Computed values

- OH-terminated amorphous SiO₂ (4.1 OH nm⁻²), band of the antisymmetric Si-O stretch of OH bonded to Si (mixed with the bend of OH bonded to Si; one mode per cell) at the reacting site after the step O-H* + SiMe3Cl → O-SiMe3* + HCl, A_cell = 1.5 nm²: r2SCAN+rVV10 (remark: one small patch, and a learned potential made the glass; the product may have lower forms) mean length of the stretching bonds 1.605 Å, Cartesian force constant between the bond's two atoms (along the bond) 30.2 eV/Å², share of the named motion in the band 54 %
- OH-terminated amorphous HfO₂ (6.7 OH nm⁻²), band of the O-H stretch of OH bonded to Hf (one mode per cell) at the reacting site before the step O-H* + HfCl4 → O-HfCl3* + HCl, A_cell = 1.2 nm²: GGA-PBEsol (remark: one small patch, and a learned potential made the glass) mean length of the stretching bonds 0.969 Å
- (0001) surface of β-Si₃N₄ bearing 6.0 NH₂ and 6.0 NH per square nanometer, band of the Si-N stretch of NH2 bonded to Si (3 modes per cell) at the reacting site before the step N-H* + Si(nPr)Cl3 → N-Si(nPr)Cl2* + HCl, A_cell = 1.5 nm²: r2SCAN+rVV10 mean length of the stretching bonds 1.728 Å, Cartesian force constant between the bond's two atoms (along the bond) 20.2 eV/Å²
- Si(100)-(2×1) with coadsorbed NH₂ and H (one pair per dimer, all NH₂ along one edge of the dimer row), band of the symmetric N-H stretch of NH2 bonded to Si (2 modes per cell) at the reacting site before the step N-H* + Hf(NEtMe)4 → N-Hf(NEtMe)3* + HNEtMe, A_cell = 1.2 nm²: r2SCAN+rVV10 mean length of the stretching bonds 1.014 Å, Cartesian force constant between the bond's two atoms (along the bond) 41.3 eV/Å²